Calculated properties

* gas-phase reaction B(OiPr)3 → B(OiPr)2 + OiPr: PBE0-D3(BJ) (remark: not checked against measurements) bond dissociation enthalpy at 298 K 542.4 kJ/mol, reaction entropy at 298 K and 1 bar 213 J/(mol K)
* gas-phase reaction TeCl(hmds) → TeCl + hmds, hmds: bis(trimethylsilyl)amido: ωB97M-V//PBE0-D3(BJ) (remark: not checked against measurements; spin-orbit coupling is treated only roughly) bond dissociation enthalpy at 298 K 253.2 kJ/mol, Gibbs energy of reaction at 298 K and 1 bar 196 kJ/mol, Gibbs energy of reaction at 500 K and 1 bar 157 kJ/mol, Gibbs energy of reaction at 700 K and 1 bar 118 kJ/mol
* gas-phase reaction In(thd) → In + thd, thd: 2,2,6,6-tetramethyl-3,5-heptanedionato: r2SCAN-D4//PBE0-D3(BJ) (remark: not checked against measurements; spin-orbit coupling is treated only roughly) bond dissociation enthalpy at 298 K 381.6 kJ/mol
* gas-phase reaction Fe(EtCp)2 → Fe(EtCp) + EtCp: r2SCAN-D4//PBE0-D3(BJ) (remark: not checked against measurements; a ground state's spin is unsure) bond dissociation enthalpy at 298 K 447.4 kJ/mol
* gas-phase reaction WCl5(C2H4) → WCl5 + C2H4: PBE0-D3(BJ) (remark: this method missed its lab check; spin-orbit coupling is treated only roughly) bond dissociation enthalpy at 298 K 33.4 kJ/mol, reaction entropy at 298 K and 1 bar 159 J/(mol K)
* gas-phase reaction GeCl3(NEt2) → GeCl2(NEt2) + Cl: PBE0-D3(BJ) bond dissociation enthalpy at 298 K 358.5 kJ/mol, reaction entropy at 298 K and 1 bar 144 J/(mol K)
* gas-phase reaction ZnClI → ZnI + Cl: CCSD(T)//PBE0-D3(BJ) bond dissociation enthalpy at 298 K 425.1 kJ/mol
* the gas-phase reaction W(NtBu)2Et2 → W(NtBu)2Et + Et: r2SCAN-D4//PBE0-D3(BJ) bond dissociation enthalpy at 298 K 295.6 kJ/mol
* gas-phase reaction SnHMe3 → SnMe3 + H: r2SCAN-D4//PBE0-D3(BJ) bond dissociation enthalpy at 298 K 307.9 kJ/mol
* gas-phase reaction SiCl3(NEtMe) → SiCl3 + NEtMe: ωB97M-V//PBE0-D3(BJ) (remark: not checked against measurements) bond dissociation enthalpy at 298 K 409.9 kJ/mol, Gibbs energy of reaction at 298 K and 1 bar 353 kJ/mol, Gibbs energy of reaction at 500 K and 1 bar 314 kJ/mol, Gibbs energy of reaction at 700 K and 1 bar 275 kJ/mol
* the gas-phase reaction InCl(OH)2 → In(OH)2 + Cl: ωB97M(2)//PBE0-D3(BJ) (remark: not checked against measurements) bond dissociation enthalpy at 298 K 368.2 kJ/mol
* gas-phase reaction BiMe2F → BiMe2 + F: CCSD(T)//PBE0-D3(BJ) (remark: not checked against measurements) bond dissociation enthalpy at 298 K 414.6 kJ/mol
* the gas-phase reaction Mg(acac)2(PH3) → Mg(acac)2 + PH3, acac: acetylacetonato: ωB97M(2)//PBE0-D3(BJ) (remark: not checked against measurements; a ligand is only loosely held) bond dissociation enthalpy at 298 K 10.1 kJ/mol
* gas-phase reaction ZnCl(NMe2) → ZnCl + NMe2: r2SCAN-D4//PBE0-D3(BJ) (remark: not checked against measurements) bond dissociation enthalpy at 298 K 254.6 kJ/mol
* gas-phase reaction Ga(acnac) → Ga + acnac, acnac: 4-methylamino-3-penten-2-onato: PBE0-D3(BJ) (remark: not checked against measurements) bond dissociation enthalpy at 298 K 390.5 kJ/mol, reaction entropy at 298 K and 1 bar 149 J/(mol K)
* gas-phase reaction SbBr → Sb + Br: PBE0-D3(BJ) bond dissociation enthalpy at 298 K 263.2 kJ/mol, reaction entropy at 298 K and 1 bar 94 J/(mol K)
* gas-phase reaction Hf(OMe)4(NH2Me) → Hf(OMe)4 + MeNH2: PBE0-D3(BJ) (remark: not checked against measurements) bond dissociation enthalpy at 298 K 65.6 kJ/mol, reaction entropy at 298 K and 1 bar 144 J/(mol K)
* gas-phase reaction SiCp(OMe)3 → SiCp(OMe)2 + OMe: ωB97M-V//PBE0-D3(BJ) (remark: not checked against measurements) bond dissociation enthalpy at 298 K 509.7 kJ/mol, Gibbs energy of reaction at 298 K and 1 bar 456 kJ/mol, Gibbs energy of reaction at 500 K and 1 bar 417 kJ/mol, Gibbs energy of reaction at 700 K and 1 bar 379 kJ/mol
* gas-phase reaction PCl2Br → PCl2 + Br: ωB97M-V//PBE0-D3(BJ) bond dissociation enthalpy at 298 K 250.0 kJ/mol, Gibbs energy of reaction at 298 K and 1 bar 211 kJ/mol, Gibbs energy of reaction at 500 K and 1 bar 185 kJ/mol, Gibbs energy of reaction at 700 K and 1 bar 159 kJ/mol
* gas-phase reaction Mo(CO)5 → Mo(CO)4 + CO: CCSD(T)//PBE0-D3(BJ) bond dissociation enthalpy at 298 K 149.6 kJ/mol
* gas-phase reaction SeHBr → SeH + Br: PBE0-D3(BJ) bond dissociation enthalpy at 298 K 212.2 kJ/mol, reaction entropy at 298 K and 1 bar 105 J/(mol K)
* gas-phase reaction Ni(CO)3(SMe2) → Ni(CO)3 + Me2S: ωB97M(2)//PBE0-D3(BJ) (remark: this method missed its lab check) bond dissociation enthalpy at 298 K 123.8 kJ/mol
* gas-phase reaction TiCl2(OH)2 → TiCl2(OH) + OH: ωB97M-V//PBE0-D3(BJ) (remark: not checked against measurements) bond dissociation enthalpy at 298 K 409.8 kJ/mol, Gibbs energy of reaction at 298 K and 1 bar 363 kJ/mol, Gibbs energy of reaction at 500 K and 1 bar 333 kJ/mol, Gibbs energy of reaction at 700 K and 1 bar 304 kJ/mol
* gas-phase reaction Se(NHMe)2 → Se(NHMe) + NHMe: ωB97M(2)//PBE0-D3(BJ) (remark: not checked against measurements) bond dissociation enthalpy at 298 K 217.0 kJ/mol
* gas-phase reaction TaCl(NMe2)4 → TaCl(NMe2)3 + NMe2: ωB97M(2)//PBE0-D3(BJ) (remark: not checked against measurements) bond dissociation enthalpy at 298 K 307.7 kJ/mol
* gas-phase reaction SnH3(NHtBu) → SnH3 + NHtBu: PBE0-D3(BJ) (remark: not checked against measurements) bond dissociation enthalpy at 298 K 270.3 kJ/mol, reaction entropy at 298 K and 1 bar 170 J/(mol K)
* gas-phase reaction SiPh(OMe)3 → SiPh(OMe)2 + OMe: CCSD(T)//PBE0-D3(BJ) (remark: not checked against measurements) bond dissociation enthalpy at 298 K 518.5 kJ/mol
* gas-phase reaction HfCp(NH2)3 → HfCp(NH2)2 + NH2: CCSD(T)//PBE0-D3(BJ) (remark: not checked against measurements) bond dissociation enthalpy at 298 K 425.8 kJ/mol
* gas-phase reaction Ti(NMe2)3(SH) → Ti(NMe2)3 + SH: r2SCAN-D4//PBE0-D3(BJ) (remark: not checked against measurements) bond dissociation enthalpy at 298 K 368.8 kJ/mol
* the gas-phase reaction SnMe2(OMe)2 → SnMe2(OMe) + OMe: ωB97M(2)//PBE0-D3(BJ) (remark: not checked against measurements) bond dissociation enthalpy at 298 K 343.5 kJ/mol
* gas-phase reaction GeCl3(NHEt) → GeCl3 + NHEt: ωB97M-V//PBE0-D3(BJ) (remark: not checked against measurements) bond dissociation enthalpy at 298 K 322.1 kJ/mol, Gibbs energy of reaction at 298 K and 1 bar 269 kJ/mol, Gibbs energy of reaction at 500 K and 1 bar 230 kJ/mol, Gibbs energy of reaction at 700 K and 1 bar 192 kJ/mol
* gas-phase reaction AlCl2(OCH2CF3) → AlCl2 + OCH2CF3: ωB97M(2)//PBE0-D3(BJ) (remark: not checked against measurements) bond dissociation enthalpy at 298 K 490.3 kJ/mol